Computed values

At the r²SCAN ΔSCF level, a Zn atom (with a share of the trapped electrons; neighbours O at 2.00, 2.03 and 2.10 Å; nearest metal Zn at 2.52 Å; 2.41 Å from the defect) at interstitial H (charge -1; as a hydroxyl; nearest metals Zn at 2.2 Å, Zn at 2.4 Å, Zn at 2.4 Å, Zn at 2.4 Å and Zn at 2.4 Å) in amorphous In-Zn oxide (In:Zn = 1:3) (remark: not checked against measurements; a learned potential made the glass; it may ionize in a larger cell; metals trap two of the electrons, and in HSE06 such forms are almost never as stable as charge +1; without the cell's charged background, about 0.2 eV higher per unit of positive charge) shows a core-level Zn 2p binding-energy shift (relative to its element's mean in the defect-free film) of -0.15 eV.